First-principles data

[r2SCAN] Cd2Sr2P2Te in R-3m: electronic permittivity by r2SCAN = 8.19
[r2SCAN] Cd3Ni4Mg13Sm4 in Amm2, spin-unpolarized: density = 4.80 g/cm³, states at Fermi level = 0.527 per eV per atom
[r2SCAN] Cd2AuScTe4 in R3m: density = 5.85 g/cm³, cohesive energy = 3.02 eV/atom
[r²SCAN+D4] IrCuTe2 in P3m1: mass that the first step takes up as O2 = 3.1 %